Computed values

| formula | symmetry | case | functional | γ_surf [J m-2] |
|---|---|---|---|---|
| SrCaTiGeO6 | R3, rhombohedral | (01-18) face | r2SCAN | 1.22 |
| SrLaMgHfO5F | P21, monoclinic | (112) face | r2SCAN | 1.28 |
| WTeO6 | R-3, rhombohedral | (11-20) face | r2SCAN | 1.17 |
| SrCu2Si | Pmmn, orthorhombic | (001) face | r2SCAN | 0.83 |